crystal  space group  case  method  surface energy [J/m2]
Al5InSb6  P31m  (10-10) face, 6.5 Å film  DFT-LDA  0.7